{"formula": "Ni2SiO4", "sg": "Fd-3m", "case": "Cl substituting for O, 1 in 16", "xc": "HSE06", "remark": "doubtful: the run may have ended in a false, metastable or unconverged electronic or spin state", "computed energy gap between occupied and unoccupied states [eV]": 0.000}
{"formula": "In2Sc3YN6", "sg": "P3m1, No. 156", "case": "O dopant on a N site (O_N) (site 1 of 6), 1/24 substitution", "xc": "HSE06", "computed energy gap between occupied and unoccupied states [eV]": 0.000}
{"formula": "ordered HgS0.25Se0.5Te0.25", "sg": "P1, No. 1", "xc": "TPSSh", "remark": "doubtful", "computed energy gap between occupied and unoccupied states [eV]": 0.169}
{"formula": "4H-SnS2", "case": "Bi dopant on a S site (Bi_S) (site 2 of 2), 1/16 substitution", "xc": "PBEsol+D3(BJ)", "computed energy gap between occupied and unoccupied states [eV]": 0.000}